According to PET-OMat-S (machine-learned potential), Mg2SeTe in R-3m, #166 (remark: without LO-TO splitting) has an ω_max(Γ) of 295 cm-1.